{"compound": "OH-terminated α-cristobalite SiO2(101) with 4.9 single Si-OH groups per nm²", "system": "band of the Si-O stretch of O bonded to La and Si (the lower in wavenumber of 2 such; one mode per cell) at the reacting site after the step La-O-H* + Hf(NMe2)4 → La-O-Hf(NMe2)3* + HNMe2 (earlier: LaCp3 binds at O-H and loses Cp as CpH, then H2O replaces the grafted group's Cp with OH, releasing CpH (twice)), 1.6 nm² supercell", "method": "r²SCAN+rVV10", "remark": "such values missed their lab check in r2SCAN+rVV10; other bonds also changed, which the equation doesn't show; the product may have lower forms", "wave number (harmonic) [cm⁻¹]": 996, "vibrational wavenumber in the harmonic approximation with hydrogen exchanged for deuterium [cm⁻¹]": 995}